Ca1 O12 Sr3 Ti4 (space group No. 5)
functional: r2SCAN meta-GGA
mass density: 4.85 g/cm^3
energy relative to the most stable decomposition products: 11 meV per atom
atomisation energy per atom: 6.45 eV/atom

Au1 Dy1 Sn1 (space group No. 186)
functional: r2SCAN meta-GGA
remark: 4f moments left out
total magnetic moment per atom: 0.00 μB per atom

GdNiO3 (space group Pnma), (100) surface
functional: r2SCAN meta-GGA
surface energy σ: 1.45 J/m2

Br4 K2 Te1 (space group No. 139)
functional: r²SCAN+rVV10
volume: 34.4 Å^3/atom

O7 Sr1 V3 (space group No. 59), double counting: fixed, bands: r2scan, kelvin: 600
functional: r²SCAN+DMFT at 600 K with a fixed double counting, paramagnetic
largest dynamically screened local magnetic moment along a single axis in the paramagnetic phase (DMFT): 1.00 μ_B
largest DMFT instantaneous local moment m_inst along the spin quantisation axis: 1.62 μ_B

zinc-blende CdTe (space group F-43m)
functional: r²SCAN+rVV10
mass density: 5.75 g/cm^3
energy relative to the most stable decomposition products: -287 meV per atom
atomisation energy per atom: 2.43 eV/atom
measured: density = 5.86 g/cm³ (cubic), cohesive energy = 2.2 eV per atom

B1 Na3 O3 (space group No. 14)
functional: HSE06 hybrid DFT
calculated bandgap: 4.83 eV

O8 Sn1 Ti3(1 0 0) surface (space group No. 65)
functional: r2SCAN meta-GGA
surface energy σ: 0.70 J/m2